Calculations on Ti substituting for Nb in TaNbO5 [Immm] (1 in 4) with r2SCAN yield a calculated largest eigenvalue gap in the neighborhood of the Fermi level of 2.338 eV and a calculated HOMO-LUMO energy gap ΔEHL of 0.000 eV.
With PET-OMAD-S+D3(BJ) (machine-learned potential), we obtain for InGaSSe [R3m] a C44 of 11.35 GPa and a polycrystalline Poisson's ratio ν (Hill average) of 0.278.
Calculations on In2Ga3As5 [Cm] with r2SCAN yield a smallest interatomic separation of 2.448 Å.
Calculations on a neutral silicon-on-germanium antisite (3-fold site) in SnSi5C4Ge2 [No. 156] (36-atom supercell, referenced to the pure elements) with PBE+D3(BJ) (remark: doubtful: it includes the strain energy of another functional's geometry) yield an E_form of -0.35 eV.
Calculations on TiWN2 [No. 44] with r2SCAN yield an a-axis lattice constant of 2.848 Å, a b-axis lattice constant of 5.580 Å, a lattice constant c of 4.959 Å, a density of 10.95 g/cm³, a nearest-neighbor distance averaged over all atoms of 2.135 Å and a mean bond length at the Ti site for 6-fold coordination of 2.164 Å.
With PBEsol, we obtain for indium-site ruthenium in In2AlP3 [No. 119] (1-in-10 replacement) an a-axis lattice constant of 4.002 Å, a lattice constant c of 17.28 Å, a mean distance between the dopant and its 4 nearest neighbours of 2.264 Å and a ΔV_atom/V_atom of -2.246 %.
With r2SCAN, we obtain for C substituting for O (6-fold site) in tetragonal YBa2Cu3O6 [P4/mmm] (16.7% C) a lattice constant c of 12.36 Å, a mean distance between the dopant and its 2 nearest neighbours of 1.873 Å and a ΔV_atom/V_atom of 3.626 %.
Calculations on the (10-11) surface of corundum-type Ga2O3 (4.1 Å thick film) with PBE (remark: doubtful: it includes the strain energy of another functional's geometry) yield a surface energy of 1.50 J/m².
Calculations on a neutral sulfur-on-molybdenum antisite in WMoS2Se2 [No. 156] (supercell size: 24 atoms) with PBE+D3(BJ) (remark: doubtful: the moment doesn't fit the electron count, so bands are partly filled on this k-mesh) yield a calculated HOMO-LUMO energy gap ΔEHL of 0.000 eV.
With PBE, we obtain for CaPbB4C4 [No. 97] (remark: doubtful: the cell and its end members may not have kept one structure) a ΔH_mix relative to CaB2C2 (I4/mcm) and PbB2C2 (I4/mcm) of 15.63 meV atom⁻¹.
Calculations on InAlN2 [No. 33] with PBE (remark: doubtful: it includes the strain energy of another functional's geometry) yield a ΔHf of -0.60 eV per atom.
Calculations on a sheet of CoNiBr4 [C2/m] (1 layer) with rev-vdW-DF2 yield a vacuum work function of 6.02 eV.